Computed values

formula & space group & system & functional & remark & result \\
\hline
AlOF in the amorphous phase & - & reaction AlBr3* → Al vacancy + AlBr3(g) at a top Al atom (originally bonded to 4 F and 2 O), reconstructed surface, 1.39 nm² cell & rev-vdW-DF2//r²SCAN+rVV10 & not checked against measurements; a state may be metastable; one site of one small amorphous model & desorption energy of the etching product 3.60 eV \\
a-SiO2 in the dried state (surface concentration of free OH: 1.4/nm²) with Si sites that are strained and exposed & - & reaction Ge2H6 → GeH3* + GeH3* (opening one of the surface's Si-O bonds), lateral cell area 1.45 nm², under 10 Pa of gas & transition-state theory on r²SCAN+rVV10 & this method missed its lab check on sticking probabilities; one patch of a glass that a learned potential made; the slab has a lower form; with estimated vibrations & log10 A (s⁻¹), reaction from the adsorbed state, 250 °C 11.2; log10 of the first-order rate constant for reaction of the adsorbed species, in s⁻¹, at 250 °C -1.3 \\
the reaction CHC(CF3)O* → CC(CF3)O* + H* on Ir(111) & - & - & harmonic transition-state theory on optB88-vdW//rev-vdW-DF2 & the same calculation in rev-vdW-DF2 missed its lab check on barriers & log10 of the rate constant of the forward reaction in s⁻¹ at 200 °C 7.1; log10 of the rate constant of the forward reaction in s⁻¹ at 300 °C 8.2; log10 of the rate constant of the forward reaction in s⁻¹ at 400 °C 8.9; log10 of the reverse rate coefficient in s⁻¹ per surface site at 300 °C, for unit coverages of the reacting species 8.5 \\
gaseous CoOF & - & name: fluorooxocobalt & ωB97M-V//ωB97X-D3(BJ) & - & ground state multiplicity M 5 \\
gas-phase elimination of atomic chlorine from ZnCl(NSi2H6)⁺ yielding Zn(NSi2H6)⁺ & - & - & ωB97M-V//ωB97X-D3(BJ) & not checked against measurements & ΔE_diss(0 K) 3.52 eV \\
(benzene)(1,3-cyclohexadiene)ruthenium adsorbed on hydroxylated monoclinic HfO2(-111), with 2.3 terminal OH and 2.3 bridging OH per nm² & - & intact molecule, surface coverage 0.76 nm^-2 & r²SCAN+rVV10 & - & adsorbate charge state from Bader charge analysis (net charge, electron gain negative) 0.03 e; vacuum level shift upon adsorption -0.47 eV \\
N on O's site in amorphous In-Ga-Zn oxide (In:Ga:Zn = 1:3:2) & - & at an O site originally bonded to Ga at 1.85 Å, In at 2.06 Å, In at 2.12 Å, Zn at 2.47 Å & HISS & a learned potential made the glass; not checked against measurements, and a related check on crystals missed; a single hole may be bound too weakly; one site in one model & U_eff 1.17 eV \\
HfCl4-adsorbed hydroxylated anatase TiO2 (001) surface, 4.7 terminal OH groups/nm² & - & intact molecule, surface coverage 0.78 nm^-2 & r²SCAN+rVV10 & the real surface's reconstruction is left out & adsorbate charge state from Bader charge analysis (net charge, electron gain negative) -0.05 e; vacuum level shift upon adsorption 0.17 eV \\
Ti7Cl16 & Pnnm, no. 58 & - & RPBE//rev-vdW-DF2 & open d shells are described poorly without a U; only collinear orders in a small cell were searched & total magnetic moment per formula unit 0.00 μ_B; largest site-resolved magnetic moment 1.38 μ_B \\
gaseous InCl2I⁺ & - & doublet, cation of: dichloroiodoindium & ωB97X-D3(BJ) & - & Hirshfeld charge of the indium atom 0.74 e; Hirshfeld charge on each Cl atom -0.10 e; Hirshfeld charge of the iodine atom 0.46 e; spin population (Hirshfeld) of the indium atom 0.02; Hirshfeld spin population on each Cl atom 0.01; spin population (Hirshfeld) of the iodine atom 0.97 \\
tungstenite (WS2) & P63/mmc, no. 194 & defect pair of a missing tungsten atom and a missing tungsten atom (v_W–v_W), 2H polytype, at the measured lattice, charge 0, atom: W with 7 S at 2.39 to 2.83 Å, 2.8 Å from the defect & PBEsol ΔSCF on r²SCAN geometries & such values missed their lab check, which had only other elements & W 4f core-level shift relative to the perfect crystal 0.26 eV \\
Cl-covered Ge(001)-2×1 & - & neutral P atom on Ge's site, 1.28 nm² cell & rev-vdW-DF2//r²SCAN+rVV10 & r2SCAN+rVV10 missed its lab check & energy change on moving the atom from the ninth layer to the top layer 0.16 eV; E_seg, 9th → 2nd layer (negative if favorable) -0.29 eV; ΔE_seg (L9 → L3, trough site between dimer rows), <0 favourable 0.05 eV; energy change on moving the atom from the ninth to the third layer, beneath a dimer row -0.25 eV; segregation energy from the ninth to the fourth atomic layer (between the dimer rows), negative if favourable -0.06 eV; layer-9-to-layer-4 segregation energy, beneath-dimer-row position, negative values favour segregation -0.20 eV \\